tetragonal CoNi4Si8Zn2 (I4/mmm, tetragonal), spin-orbit: if heavy
functional: linear response in r2SCAN
EPC constant λ (r2SCAN, SOC-corrected where applicable): 0.40

rhombohedral GeLiN (R3m, rhombohedral)
functional: HSE06+D3
volume per atom: 12 Å^3/atom